{"compound": "Ruddlesden-Popper Sr3Zr2O7", "system": "(001) film at -2% biaxial strain, space group Cmc21", "method": "r2SCAN+rVV10", "remark": "not checked against measurements", "strain-induced energy change ΔE from the zero-stress state [meV per formula unit]": 85.7, "⟨σ∥⟩ (tension positive) [GPa]": -3.7}
{"compound": "amorphous In-Ga-Zn-O (In:Ga:Zn = 3:1:2)", "system": "In atom (with a share of the trapped electrons; neighbours O at 2.11, 2.15, 2.16, 2.28 and 2.41 Å; nearest metal In at 2.98 Å; 2.26 Å from the defect) at an O vacancy holding one H (charge -1; as H on metal; the missing O was bonded to 4 In; nearest metals In at 1.9 Å, In at 2.0 Å, In at 2.3 Å, In at 2.3 Å and Ga at 3.5 Å)", "method": "r2SCAN ΔSCF", "remark": "not checked against measurements; a learned potential made the glass; metals trap two of the electrons, and in HSE06 such forms are almost never as stable as charge +1; without the cell's charged background, about 0.2 eV higher per unit of positive charge", "core-electron binding energy shift ΔCEBE of In 3d from the In mean in the defect-free film [eV]": -0.20}
{"compound": "rs-Al0.67Sc0.33N with 2.08 cation% Ca and 2.08 cation% Hf", "system": "fully relaxed, single Al30Sc16HfCaN48 SQS", "method": "HSE06 on r2SCAN+rVV10 geometries", "remark": "this method missed its lab check", "calculated bandgap energy (counting any defect levels) [eV]": 2.3}
{"compound": "β-Si3N4(0001) with 6.0 OH/nm² and 6.0 NH/nm²", "system": "acetylacetone (enol) adsorbed, simulation cell cross-section 1.50 nm²", "method": "r2SCAN+rVV10", "remark": "the slab has a lower form", "closest O···H contact, O of the molecule to H of the surface [Å]": 1.84, "q_Bader of the adsorbed molecule [e]": 0.03}